Computed values

Calculations on the gas-phase reaction AlH2(OiPr) → AlH2 + OiPr with PBE0-D3(BJ) (remark: not checked against measurements) yield a ΔH_diss(298 K) of the bond of 461.3 kJ/mol and a ΔS(298 K, 1 bar) for the reaction of 163 J/(mol K).
With ωB97M-V//PBE0-D3(BJ), we obtain for the gas-phase reaction BCl2(OH) → BCl(OH) + Cl (remark: not checked against measurements) a ΔH_diss(298 K) of the bond of 509.3 kJ/mol, a Δ_rG (298 K, 1 bar) of 469 kJ/mol, a Δ_rG (500 K, 1 bar) of 441 kJ/mol and a Δ_rG (700 K, 1 bar) of 413 kJ/mol.